First-principles data

* orthorhombic Ta3N5, chromium-for-tantalum substitution (CrTa), 8f Wyckoff site, 6 N neighbours, mean distance 2.09 Å: r2SCAN μ_Cr in the PAW sphere at defect charge state q = -2 2.55 μ_B
* alpha-quartz GeO2 [P3121, No. 152], chromium-for-germanium substitution (CrGe): r2SCAN μ_Cr in the PAW sphere at defect charge state q = -1 2.55 μ_B
* trigonal LiNbO3, chromium-for-niobium substitution (CrNb): r2SCAN μ_Cr in the PAW sphere at defect charge state q = -2 2.57 μ_B
* cubic Sc2O3, chromium-for-scandium substitution (CrSc), 8a site, CN = 6 (O), d_avg = 2.12 Å: r2SCAN μ_Cr in the PAW sphere at defect charge state q = +1 1.89 μ_B, μ_Cr in the PAW sphere at defect charge state q = 0 2.64 μ_B, μ_Cr in the PAW sphere at defect charge state q = -1 3.30 μ_B
* baddeleyite (ZrO2), chromium at an interstitial site (Cr_i): r2SCAN (remark: a lower state may be missing) μ_Cr in the PAW sphere at defect charge state q = +5 0.95 μ_B, μ_Cr in the PAW sphere at defect charge state q = +4 1.75 μ_B, μ_Cr in the PAW sphere at defect charge state q = +3 2.49 μ_B, μ_Cr in the PAW sphere at defect charge state q = +2 3.10 μ_B, μ_Cr in the PAW sphere at defect charge state q = +1 2.52 μ_B, μ_Cr in the PAW sphere at defect charge state q = 0 2.23 μ_B
* InAl7N8 [Cm], Cr on Al's site, an ordered alloy, on the 4b site with 4 N neighbours at a mean 1.89 Å: r2SCAN μ_Cr in the PAW sphere at defect charge state q = +1 1.83 μ_B, μ_Cr in the PAW sphere at defect charge state q = 0 2.53 μ_B, μ_Cr in the PAW sphere at defect charge state q = -1 3.05 μ_B